Computed values

Q: What does transition-state theory on ωB97M-V//r2SCAN+rVV10 give for the reaction Ru(tmm)(CO)3 → Ru(tmm)(CO)2* + CO (Ru(tmm)(CO)3 = tricarbonyl(trimethylenemethane)ruthenium) at a full inhibitor layer of acetic acid (bound by AcOH + OH* → C2H3O2* + H2O; 4.5 per nm²) on hydroxylated monoclinic ZrO2(-111), with 4.5 bridging OH per nm² (1.33 nm² cell, gas at 10 Pa) (remark: not checked against measurements; from a constrained structure, not a true saddle; with estimated vibrations)?
A: The log10 of the forward rate constant from the adsorbed state (s⁻¹) at 250 °C is -19.8.

Task: estimate the HSE06 on r2SCAN geometries result for antimony-doped silicon (Fd-3m) with a substitutional dopant concentration of 3.9×10²⁰ cm⁻³ (0.781 at.%) (periodic array of neutral dopants, at the undoped r2SCAN lattice, no spin-orbit coupling) (remark: not checked against measurements).
Answer: number of delocalised electrons contributed per dopant 1 and calculated Eg (undoped host) 1.143 eV

Q: What does B2GP-PLYP-D3(BJ)//ωB97X-D3(BJ) give for dissociative electron attachment to gas-phase Au(PF3) giving Au⁻ + PF3 (remark: not checked against measurements)?
A: The thermochemical threshold Eth(0 K) is -1.35 eV.

Task: estimate the transition-state theory on ωB97M-V//r2SCAN+rVV10 result for the reaction [C2H3O2]* + HfCp(OMe)3 → OMe* + [C2H3O2]Hf(C5H5)(OMe)2 (HfCp(OMe)3 = (cyclopentadienyl)trimethoxohafnium) at a full inhibitor layer of acetic acid (bound by AcOH + OH* → C2H3O2* + H2O; 3.4 per nm²) on amorphous SiO2 with 4.1 OH per nm² (1.45 nm² cell, gas at 10 Pa) (remark: not checked against measurements; one patch of a glass that a learned potential made; the slab has a lower form; with estimated vibrations).
Answer: log10 of the forward rate constant from the adsorbed state (s⁻¹) at 250 °C 6.8

Q: What does HSE06 ΔSCF on r2SCAN+rVV10 geometries give for a surface Sr atom (bonded to 8 O; 0.2 Å below the surface's top heavy atom; one of 8 alike) of bare tetragonal SrTiO3(001), SrO-ended (remark: its lab check passed, but had no case like this; the real surface's full reconstruction is left out; its calibration, in a metal, may not carry over)?
A: The Sr 3d5/2 XPS binding energy on the vacuum scale with single-line experimental calibration is 136.50 eV.

Q: What does DFT-r2SCAN give for an O atom (bonded to 2 In and 2 Zn; 2.70 Å from the defect) at an O vacancy holding one H (charge +1; as H on metal; the missing O was bonded to 1 In and 3 Zn; nearest metals Zn at 1.9 Å, In at 1.9 Å, Zn at 2.0 Å, Zn at 3.1 Å and Zn at 3.2 Å) in reduced-density amorphous InGaZnO4 (ρ = 4.75 g cm⁻³) (remark: not checked against measurements; a learned potential made the glass; without the cell's charged background, about 0.2 eV higher per unit of positive charge; with the core hole its sign may differ)?
A: The initial-state O 1s core-level binding energy shift relative to the O average in the defect-free film is 0.06 eV and the defect-induced initial-state shift in the O 1s binding energy of the same atom is -0.04 eV.

Task: estimate the harmonic transition-state theory on r2SCAN+rVV10//rev-vdW-DF2 result for scission of chemisorbed SiHCH3 into adsorbed CH3 and adsorbed SiH on CsCl-type RuSi(110) with Ru/Si termination (remark: the same calculation in rev-vdW-DF2 missed its lab check on barriers).
Answer: log10 of the rate constant of the forward reaction in s⁻¹ at 200 °C -0.9, log10 of the rate constant of the forward reaction in s⁻¹ at 300 °C 1.4, log10 of the rate constant of the forward reaction in s⁻¹ at 400 °C 3.1 and log10 kb (s⁻¹ per site, unit coverages) at 300 °C 9.5

Q: What does ωB97X-D3(BJ) give for gaseous RhH(C2H4)(NH2)Cp?
A: The dipole moment is 2.86 D.

Task: estimate the DFT-r2SCAN result for F on O's site next to a vacancy of O in alpha-Al2O3 [R-3c] (charge +1).
Answer: Bader charge on a single Al atom at 3.2 Å from the defect centre 2.45 e, average Bader charge of 3 O atoms 3.5 Å from the defect center -1.69 e, Bader charge on a single O atom at 3.6 Å from the defect centre -1.67 e and Bader charge on a single O atom at 3.9 Å from the defect centre -1.70 e

Task: estimate the r2SCAN on HSE06 geometries result for N on O's site next to interstitial H in Si2N2O [Cmc21] (charge +1, spin 1/2, about Cs symmetry, nucleus: N with 3 Si at 1.70 to 1.74 Å, 2.7 Å from the atom with the most spin, mean of 2 alike) (remark: in a test radical the isotropic part was over 25% off the all-electron value).
Answer: ¹⁴N isotropic hyperfine coupling constant 10.7 MHz and nitrogen-14 anisotropic hyperfine parameter (A∥ − a)/2 7.40 MHz

Q: What does HSE06 (partly with r2SCAN force constants) + T-matrix and Boltzmann transport give for Y on Ge's site in diamond-cubic Ge [Fd-3m] (charge +1, Y relaxed off the site, no free-carrier scattering, 1e20 defects/cm³) (remark: the same calculation in r2SCAN missed its lab check on dopants that give free carriers; from a small supercell, whose images affect the defect strongly; rough, as an atom is too loosely held to be harmonic)?
A: The ⟨τph-def⁻¹⟩ at 0.5 THz (IFC perturbation only) is 0.33 ns⁻¹, the ⟨τph-def⁻¹⟩ at 1 THz (IFC perturbation only) is 22 ns⁻¹, the ⟨τph-def⁻¹⟩ at 1.5 THz (IFC perturbation only) is 55 ns⁻¹, the ⟨τph-def⁻¹⟩ at 2 THz (IFC perturbation only) is 150 ns⁻¹, the ⟨τph-def⁻¹⟩ at 3 THz (IFC perturbation only) is 100 ns⁻¹ and the ⟨τph-def⁻¹⟩ at 4 THz (IFC perturbation only) is 38 ns⁻¹.

Q: What does r2SCAN ΔSCF give for a metal with a share of the trapped electrons at interstitial H (charge -1; with two electrons trapped on metals) in amorphous oxide with a metal composition of In:Ga:Zn = 4:1:1 (remark: not checked against measurements; a learned potential made the glass; without the cell's charged background, about 0.2 eV higher per unit of positive charge; some sites may ionize in a larger cell; some sites aren't minima in HSE06; most sites include a lasting rearrangement of the glass; most sites are probably less stable than at charge +1)?
A: The In 3d BE shift vs. the defect-free film's In mean (average of 23 In sites) is -0.34 eV, the minimum In 3d core-level binding-energy shift over 23 In sites (relative to the In mean in the defect-free film) is -0.73 eV, the highest In 3d core-level shift among 23 In sites, relative to the mean In 3d binding energy of the defect-free film is 0.17 eV, the mean In 3d core-level binding-energy shift over the 4 sites bonded to 3 O (relative to the In mean in the defect-free film) is -0.16 eV, the mean In 3d core-level binding-energy shift over the 15 sites bonded to 4 O (relative to the In mean in the defect-free film) is -0.38 eV and the mean In 3d core-level binding-energy shift over the 4 sites bonded to 5 O (relative to the In mean in the defect-free film) is -0.37 eV.

Task: estimate the transition-state theory on PBE0-D3(BJ) result for the gas-phase reaction SiMe3(NMe2) → SiHMe3 + MeN=CH2 (remark: not checked against measurements).
Answer: common logarithm of the unimolecular rate coefficient in the high-pressure limit (s⁻¹), 200 °C -23.9, common logarithm of the unimolecular rate coefficient in the high-pressure limit (s⁻¹), 300 °C -17.4 and common logarithm of the unimolecular rate coefficient in the high-pressure limit (s⁻¹), 400 °C -12.9

Q: What does transition-state theory on HSE06-D3(BJ)//r2SCAN+rVV10 give for the reaction O-H* + Hf(OtBu)4 → O-Hf(OtBu)3* + tBuOH (Hf(OtBu)4 = tetrakis(tert-butoxo)hafnium) at a full inhibitor layer of trimethoxy(propyl)silane (bound by Si(nPr)(OMe)3 + H* → SiC5H13O2* + CH4O; 2.5 per nm²), less one molecule per cell, on amorphous HfO2 with 6.7 OH/nm² (1.19 nm² cell, gas at 10 Pa) (remark: not checked against measurements; crowded by its periodic images; from a constrained structure, not a true saddle; one patch of a glass that a learned potential made; the top may be a constrained point on the way into the layer; with estimated vibrations)?
A: The log10(net TOF / s⁻¹) at 150 °C, without competing reactions is -9.8, the log10(net TOF / s⁻¹) at 250 °C, without competing reactions is -9.5 and the log10(net TOF / s⁻¹) at 350 °C, without competing reactions is -9.3.

Task: estimate the r2SCAN with a full core hole result for an O atom (neighbours Zn at 1.90 Å (which has 4 O), Zn at 1.96 Å (4 O), In at 2.18 Å (5 O), In at 2.44 Å (6 O); 1.56 Å from the defect) at an O vacancy (charge +2; the missing O was bonded to 3 In and 2 Zn; nearest metals In at 2.0 Å, In at 2.4 Å, Zn at 2.5 Å, Zn at 2.7 Å and In at 2.7 Å) in amorphous indium zinc oxide with an atomic In:Zn ratio of 1:1 (remark: such values missed their lab check; a learned potential made the glass).
Answer: change in oxygen K-edge X-ray absorption onset energy from that of the same atom without the defect -0.48 eV and O K-edge XAS centroid shift vs. the same atom in the defect-free structure -0.07 eV

Task: estimate the ωB97M-V//PBE0-D3(BJ) result for the gas-phase reaction InBr2 → InBr + Br (remark: not checked against measurements).
Answer: bond dissociation enthalpy (BDE) at 298 K 135.4 kJ mol⁻¹, Gibbs energy change on reaction at 298 K and 1 bar 105 kJ mol⁻¹, Gibbs energy change on reaction at 500 K and 1 bar 83 kJ mol⁻¹ and Gibbs energy change on reaction at 700 K and 1 bar 62 kJ mol⁻¹

Q: What does RPBE on rescaled r2SCAN geometries give for a freestanding 0.78-nm-thick (001)-oriented thin film of molybdenum disilicide [I4/mmm] (6 atomic layers, both faces Si-terminated and cut 1.29 Å above the next Mo layer, with 9.7 H atoms/nm² adsorbed in an ordered layer on the top face, 300 K, current along [110]) (remark: not checked against measurements)?
A: The ballistic Landauer conductance per unit width at μ − EF = -0.2 eV is 4.57 G₀/nm, the ballistic Landauer conductance per unit width at μ − EF = -0.1 eV is 4.88 G₀/nm, the ballistic Landauer conductance per unit width at μ − EF = +0.1 eV is 6.83 G₀/nm and the ballistic Landauer conductance per unit width at μ − EF = +0.2 eV is 5.60 G₀/nm.

Q: What does r2SCAN on r2SCAN+rVV10 geometries give for Al substituting for Hf paired with an O vacancy at the 180° domain wall on (010) in polar orthorhombic (Pca2₁) HfO2 (with the tetragonal pattern kept and the polar layers in register, charge +1, defect at (0, 0, 0) and (0.25, -0.25, 0.25) of the non-polar parent's cell, 3-fold O site, one defect per 53 Å² of wall) (remark: not checked against measurements; the defect partly reverses its neighbours; uncorrected for its images' field, which can attract the wall)?
A: The unsigned energy difference of the defect between the two domains is 0.649 eV.

Q: What does rev-vdW-DF2 give for CCHCHCCC on Al/Ir-terminated IrAl(110) (remark: this method missed its lab check)?
A: The ΔEf [CH4(g)/H2(g) reference] is 8.49 eV.

Task: estimate the r2SCAN on r2SCAN+rVV10 geometries result for a B atom (bonded to 3 H, and to 3 Ir of the surface) of intact adsorbed BH3 on 0.25 ML O(fcc)/Ir(111)-(2×2) (coverage 0.98 per nm²) (remark: at best metastable, as a reacted form is lower).
Answer: ground-state partial charge on B from Bader analysis 1.31 e, B Bader charge (core-hole state, incl. hole charge) -0.24 e and increase in the adsorbate's Bader electron population with the core hole (an overestimate of the charge transfer) 1.27

Q: What does DFT-r2SCAN give for HfO2 (polar orthorhombic, No. 29) doped with Gd on 3.12% of cation sites and F on 1.56% of anion sites (stress-free, one quasi-random Hf31GdO63F cell, lowest unconstrained path found for polarization reversal in 32 formula units) (remark: not checked against measurements)?
A: The polarisation switching barrier is 62.5 meV per formula unit.

Task: estimate the DFT-PBEsol result for interstitial carbon in an m-HfO2(010) stack contacted on both sides by TiN(001) electrodes (2.1 Å from the electrode's outer plane at interface 1, 9.4×10¹³ per cm²) (remark: one site in one model; the defect moves or rebonds away from this site; includes another atom's leaving its site; includes a wider rearrangement of the stack; not checked against measurements).
Answer: formation energy at the electrode's Fermi level (against graphite) -0.09 eV

Task: estimate the DFT-r2SCAN result for wurtzite GaN with 16.7% Zn and 16.7% Hf on the cation sublattice ((0001) film at -2% biaxial strain, one quasi-random Ga32Zn8Hf8N48 cell, single domain) (remark: the same calculation in r2SCAN+rVV10 missed its lab check).
Answer: piezoelectric modulus d33,f of a laterally clamped film along the surface normal 2.68 pm/V

Q: What does RPBE ΔSCF on r2SCAN+rVV10 geometries give for a surface Co atom (bonded to 9 Co, and to Cl of the adsorbate; 0.1 Å above the adsorbate-free surface's top heavy atom; one of 4 alike) beside intact adsorbed HfCl4 on uncovered (0001) face of cobalt (coverage 1.19 per nm²) (remark: its lab check passed, but had no case like this; about the mean of a spin-split line)?
A: The XPS chemical shift of Co 2p3/2 from the substrate component is -0.21 eV.

Task: estimate the DFT-r2SCAN result for N_{i} in 4H-silicon carbide [P6_3mc] (4H polytype, charge +1, on the C site with 4 Si at 1.88 to 1.90 Å) (remark: such values missed their lab check).
Answer: initial-state ΔBE(C 1s) vs. defect-free crystal (single atom at r = 1.3 Å from defect center) 2.86 eV, initial-state ΔBE(C 1s) vs. defect-free crystal (single atom at r = 2.6 Å from defect center) 0.24 eV, initial-state contribution to the C 1s XPS binding-energy shift from the pristine crystal, averaged over 2 atoms 2.7 Å from the defect centre 0.33 eV, initial-state contribution to the C 1s XPS binding-energy shift from the pristine crystal, averaged over 2 atoms 3.0 Å from the defect centre 0.44 eV, carbon 1s initial-state chemical shift in binding energy, referenced to the perfect lattice and averaged over the 2 atoms in the lower-valued of 2 distinct sets lying 3.1 Å from the centre of the defect 0.60 eV and initial-state C 1s core-level shift (CLS, binding-energy scale) from pristine bulk for one atom in the shell 3.1 Å from the defect center, higher in value of the shell's 2 site classes 0.78 eV

Task: estimate the scalar-relativistic ωB97M-V result for the zinc–silver neutral-atom pair in isolation (lowest electronic state found, relative to the separate atoms) (remark: not checked against measurements).
Answer: potential energy of interaction with the atoms 2.2 Å apart 0.040 eV and potential energy of interaction with the atoms 2.4 Å apart -0.333 eV

Q: What does r2SCAN-D4//ωB97X-D3(BJ) give for the gas-phase ion-pair formation e⁻ + RhH(CO)3 → Rh(CO)3⁺ + H⁻ + e⁻ (remark: not checked against measurements)?
A: The thermochemical threshold Eth(0 K) is 10.00 eV.

Task: estimate the DFT-HSE06 result for C_{i} in monoclinic gallium oxide (net spin 1 μB at charge +3 and 0 μB at charge +2, in a metastable form at charge +2) (remark: one charge is never the lowest (negative U); a lower electronic state was found; one vibration describes it poorly; the host also self-traps holes; such barriers missed their lab check, and real ones can be far lower).
Answer: ΔEb for hole capture, q = +2 (classical, from potential energy curves along the configuration coordinate) 0.00 eV and hole capture barrier from Marcus theory (initial charge state +2) 0.00 eV

Task: estimate the optB88-vdW//rev-vdW-DF2 result for the Langmuir–Hinshelwood step TaI* + H* → Ta* + HI* on Si-terminated TaSi2(10-12) (remark: the same calculation in rev-vdW-DF2 missed its lab check).
Answer: E_act vs. separately adsorbed reactants 2.69 eV

Task: estimate the r2SCAN-D4//ωB97X-D3(BJ) result for the gas-phase dissociative ionization e⁻ + MoOCl(OH) → MoOCl + OH⁺ + 2 e⁻ (remark: not checked against measurements).
Answer: thermochemical threshold Eth(0 K) 17.52 eV

Q: What does LAK with a full core hole on r2SCAN geometries give for an O atom (neighbours In at 2.03 Å (which has 4 O), In at 2.12 Å (5 O), In at 2.25 Å (5 O), In at 2.30 Å (6 O); 1.85 Å from the defect) at an O vacancy (charge +2; the missing O was bonded to 2 In and 1 Zn; nearest metals In at 2.3 Å, In at 2.4 Å, Zn at 2.8 Å, In at 2.8 Å and In at 3.1 Å) in amorphous oxide with a metal composition of In:Ga:Zn = 2:1:2 (1 eV broadening, energy scale calibrated to ZnO's measured peak) (remark: such values missed their lab check; a learned potential made the glass)?
A: The oxygen K-edge XAS onset (0.25 Mb cross-section threshold) is 531.68 eV, the O K-edge absorption centroid position in the 528–548 eV window is 538.44 eV, the E_peak (O K-edge XAS, peak 1 of 3) is 533.1 eV, the O K-edge absorption peak energy (2nd of 3 peaks) is 539.3 eV and the E_peak (O K-edge absorption, peak 3 of 3) is 542.0 eV.

Q: What does r2SCAN+rVV10 give for cluster of 3 Mo atoms on Mo(110) (lowest form found, unreacted with the surface) (remark: this method missed its lab check)?
A: The binding energy per atom relative to isolated adatoms (positive = bound) is 0.27 eV, the reaction energy for cluster(N) → cluster(N−1) + isolated adatom, all adsorbed is 0.43 eV, the E_f/atom, referenced to the bulk metal is 0.87 eV and the cohesive energy per atom of the adsorbed cluster, including its bonding to the surface, vs. free atoms (positive = bound) is 5.12 eV.